A phosphorus atom occupying a zinc lattice site (P_{Zn}) in ordered Mg0.5Zn0.5Se (P-4m2, tetragonal) (alloy with an ordered atomic arrangement) was studied in r2SCAN+rVV10, where its closest phosphorus–selenium distance, charge state +3 equals 2.24 angstrom, its P displacement from the ideal lattice site, charge state +3 equals 0.01 angstrom, its closest phosphorus–selenium distance, charge state -1 equals 2.45 angstrom, its P displacement from the ideal lattice site, charge state -1 equals 0.97 angstrom, its closest phosphorus–selenium distance, charge state -2 equals 2.47 angstrom and its P displacement from the ideal lattice site, charge state -2 equals 1.66 angstrom.